DFT results

Q: What does r2SCAN meta-GGA give for Co substituting for Si at the coincidence interface of B20 CoSi(001) with Ru(0001) (one antisite atom per 0.96 nm², matched at 5:15 surface cells, rotated by 11.6°, Ru strained by 2.5% and -1.4%) (remark: not checked against measurements; an idealized interface, with no sites tried inside the Ru; the host has moments that may be an artifact; the interface was relaxed in a higher electronic state; the conductor would break within itself first)?
A: The free-surface segregation energy from a substitutional site in bulk CoSi (negative if bound) (antisite atom on the CoSi fracture surface) is -0.40 eV.

Task: estimate the r2SCAN meta-GGA result for Cl substituting for Si at the coincidence interface of B20 CoSi(001) with bcc Ta(110) (one solute atom per 1.15 nm², matched at 6:15 surface cells, rotated by 1°, Ta strained by 2.7% and -3.2%) (remark: not checked against measurements; an idealized interface, with no sites tried inside the Ta; the host has moments that may be an artifact; the interface was relaxed in a higher electronic state; the conductor would break within itself first).
Answer: free-surface segregation energy from a substitutional site in bulk CoSi (negative if bound) (solute on the CoSi fracture surface) -5.32 eV

Task: estimate the r2SCAN meta-GGA result for B on the Si site at the coincidence interface between B20 CoSi(001) and O-terminated α-quartz SiO₂(0001) (one solute atom per 1.54 nm², matched at 8:7 surface cells, rotated by 0°, SiO2 strained by 2.9% and 1.8%) (remark: not checked against measurements; an idealized interface, with no sites tried inside the SiO2; the partner has distorted; the host has moments that may be an artifact; the interface was relaxed in a higher electronic state; the conductor would break within itself first; the fracture surfaces are metastable; the bare oxygen-rich face may have a lower form).
Answer: free-surface segregation energy from a substitutional site in bulk CoSi (negative if bound) (solute on the CoSi fracture surface) -1.45 eV

Task: estimate the r2SCAN meta-GGA result for Si substituting for Co at the coincidence interface of B20 CoSi(001) with Ti(0001) (one antisite atom per 1.15 nm², matched at 6:15 surface cells, rotated by 0°, Ti strained by 3.4% and -0.5%) (remark: not checked against measurements; an idealized interface, with no sites tried inside the Ti; the partner has distorted; a lower, rearranged form isn't counted; may not be fully relaxed; the host has moments that may be an artifact; the interface was relaxed in a higher electronic state; the conductor would break within itself first).
Answer: free-surface segregation energy from a substitutional site in bulk CoSi (negative if bound) (antisite atom on the Ti fracture surface) -2.96 eV